Calculated properties

| crystal | case | functional | remark | lower limit of log10 of the uptake rate on TiN(100) over that on HfO2 (250 °C) | lower limit of log10 of the uptake rate on TiN(100) over that on HfO2 (400 °C) | lower limit of log10 of the uptake rate on TiN(100) over that on HfO2 (550 °C) | upper limit of log10 of the uptake rate on TiN(100) over that on HfO2 (250 °C) | upper limit of log10 of the uptake rate on TiN(100) over that on HfO2 (400 °C) | upper limit of log10 of the uptake rate on TiN(100) over that on HfO2 (550 °C) |
|---|---|---|---|---|---|---|---|---|---|
| pristine TiN(100) against an amorphous HfO2 surface carrying 6.7 OH groups per nm² | initial uptake of MoO2Cl2 after the inhibitor butylphosphonic acid (100 Pa; a full layer wherever it stays), 10 Pa precursor partial pressure | transition-state theory on optB88-vdW//r2SCAN+rVV10 (no better than guessing on published processes) | r2SCAN+rVV10 missed its lab check on sticking probabilities; first steps on ideal surfaces, not a film's selectivity; one patch of a glass that a learned potential made; the limits are for a further step that takes 1 s or no time; this approach missed its lab check on selectivity; uptake on HfO2 is rough; uptake on TiN(100) is rough | -35.0 | -30.4 | -27.6 | -22.0 | -17.3 | -14.3 |